Simulation summary

Q: What does HSE06 hybrid DFT give for the (10-10) hexagonal Zn3S2Te surface (P6_3mc, no. 186) (10.3 Å film)?
A: The CBM depth below vacuum is 3.83 eV.

Task: estimate the HSE06 hybrid DFT result for the (100) surface of orthorhombic KAuSe (potassium gold selenide) (Cmcm, no. 63) (9.7 Å film).
Answer: CBM depth below vacuum 2.28 eV

Q: What does r2SCAN meta-GGA give for the (11-20) rhombohedral BaSiF6 surface (R-3m, no. 166) (14.4 Å film)?
A: The CBM depth below vacuum is 0.93 eV.

Task: estimate the LAK result for the (010) surface of LaSbP2 (Cm) (11.9 Å film).
Answer: CBM depth below vacuum 4.23 eV